surface formed by adsorbing HF on bare rutile GeO2(110) at an areal density of 1.9 nm⁻², 1.07 nm² cell / r2SCAN+rVV10 (remark: from a provisional projection; sensitive to the slab's thickness) / mean ICOHP of the intact back bonds to Ge before the modification (surface O bonded to 1 H of the added atoms) -7.64 eV / mean ICOHP of the intact back bonds to Ge after the modification (surface O bonded to 1 H of the added atoms) -5.17 eV